First-principles data

DFT (r2SCAN) run on AgSb2F11 in I4/mcm, #140 finished: electrons per atom (filled shells, F 2p) = 5.6, band centre from the valence band top (filled shells, F 2p) = -3.73 eV
DFT (r2SCAN) run on BiScIn2O6 in R3, #146 finished: mean Bader basin volume (Bi) = 17.6 Å³, mean Bader basin volume (Sc) = 8.8 Å³, mean Bader basin volume (In) = 12.0 Å³, mean Bader basin volume (O) = 13.8 Å³
DFT (r2SCAN) run on Ta3V8Au in P3m1, #156 finished: states at Fermi level with spin-orbit coupling = 0.90 per eV per atom
r2SCAN+U run on α-Co2SiO4 finished: elastic constant (C44) = 59.5 GPa, elastic constant (C55) = 65.9 GPa, elastic constant (C66) = 48.3 GPa
DFT (r2SCAN) run on CaNbF7 in P21/m finished: electron mass (at 4° from the normal to the ab plane) = 9.3 m_e, electron mass (at 4° from a) = 22 m_e, electron mass (along b) = 27 m_e
r2SCAN+U run on CaLaMnTiO6 in Pc, #7 finished: magnetic moment = 0.00 μB/atom
r2SCAN+U+rVV10 run on NiCo2O6 in Cmce, #64 finished: Neel temperature = 19 K, mean field temperature = 65 K, Curie Weiss temperature = -82 K, magnon bandwidth = 32 meV, fastest magnon speed = 9.0 km/s, slowest magnon speed = 2.5 km/s
DFT (r2SCAN) run on Li4YPu3S8 in R-3m finished: magnetic moment = 0.94 μB/atom
DFT (r2SCAN) run on Ta4Nb2Zn3C3 in C2/c, #15 finished: electrons per atom (filled shells, Ta 5d) = 4.0, band centre from the Fermi level (filled shells, Ta 5d) = -3.21 eV, electrons per atom (filled shells, Nb 4d) = 4.2, band centre from the Fermi level (filled shells, Nb 4d) = -2.95 eV, electrons per atom (filled shells, Zn 3d) = 9.9, band centre from the Fermi level (filled shells, Zn 3d) = -7.00 eV
DFT (r2SCAN) run on WMoNiRu in Pmmm, #47 finished: reflectance (450 nm) = 65 %, reflectance (550 nm) = 62 %, reflectance (633 nm) = 63 %, reflectance (650 nm) = 63 %
hybrid DFT (HSE06) run on La2ICl5 in Pm, #6 finished: calculated least direct gap = 4.69 eV, calculated band gap with spin-orbit coupling = 4.45 eV, calculated least direct gap with spin-orbit coupling = 4.45 eV
DFT (r2SCAN) run on TaAgZn2 in P4/mmm finished: unscreened plasma energy of free electrons = 5.58 eV, least unscreened plasma energy over polarisations = 4.31 eV, lowest plasmon = 15.76 eV, plasmonic quality −ε1/ε2 at 633 nm = 0.19, sunlight absorbed by an opaque piece = 40 %, daylight through a 10 nm film = 30 %
r2SCAN+rVV10 run on RbCu2SbBr6 in R-3, #148 finished: electron mass (in the ab plane) = 0.53 m_e, electron mass (along c) = 4.8 m_e
DFT (r2SCAN) run on Ca2CeZrN4 in P2/m, #10 finished: nearest neighbours (Zr–N) = 2.26 Å, nearest neighbours (Ce–N) = 2.38 Å, nearest neighbours (Ca–N) = 2.50 Å
DFT (r2SCAN) run on Ba3PdGa3 in Cmcm, #63 finished: formation energy = -0.49 eV/atom
DFT (r2SCAN) run on NaNbO3 in R3c, #161 finished: bulk over shear modulus = 2.25, longitudinal sound speed = 6.45 km/s, transverse sound speed = 3.40 km/s, mean sound speed = 3.81 km/s, Debye temperature = 495 K, minimum lattice thermal conductivity = 1.4 W/(m K)